Simulation summary

formula	space group	system	method	result
CsH2SbO4	P2_1	-	GGA-PBE	bulk elastic modulus 15 GPa
HfCoNiSi2	I-4m2	+2.4% biaxial strain parallel to (001), zero out-of-plane strain	PET-OMat-S (machine-learned potential)	strain energy Es 17.02 meV atom⁻¹; mean in-plane stress (negative in compression) 7.841 GPa